{"formula": "Zr(NMe2)4 adsorbed on a free monolayer of WSe2", "case": "coverage 0.66 per nm², intact", "xc": "r2SCAN+rVV10", "shortest nonbonded distance from adsorbate Zr to surface Se [Å]": 4.26, "largest change in Zr-N bond length on adsorption [Å]": 0.016}